First-principles data

According to HSE06 on r²SCAN geometries, a Zn atom (bonded to 4 O; 3.61 Å from the defect) at an O vacancy (charge +2; the missing O was bonded to 3 In and 1 Ga; nearest metals In at 2.4 Å, In at 2.6 Å, Ga at 2.7 Å, In at 3.0 Å and Zn at 3.6 Å) in low-density amorphous InGaZnO4 (4.75 g/cm³) (remark: such values missed their lab check; a learned potential made the glass; the structure isn't a minimum in HSE06; includes a lasting rearrangement of the glass; the sign means little, as η is near 1) has a ⁶⁷Zn C_Q of 34.4 MHz.